DFT results

r2SCAN meta-GGA predicts that P occupying Al sites at the coincidence-lattice interface of Al3Sc(111) against N-terminated TaN(0001) (WC structure) (on the most strongly compressed Al site, 0.87 nm²/solute, 1:4 matched surface cells, rotated 0°, TaN strained by -1.6%/-1.6%) (remark: not checked against measurements; an idealized interface, with no sites tried inside the TaN) has a segregation energy relative to a substitutional site in bulk Al3Sc (negative = favorable segregation) of 0.33 eV.
RPBE predicts that Co substituting for Sc at the Σ5 (310)[001] symmetric tilt grain boundary in L1_2-Al3Sc (one segregated atom for every 1.06 nm² of boundary) (remark: not checked against measurements; the solute relaxes over 1 Å off that site) has a min E_seg vs. substitutional solute in bulk Al3Sc (E_seg < 0: segregation favored) of -1.28 eV.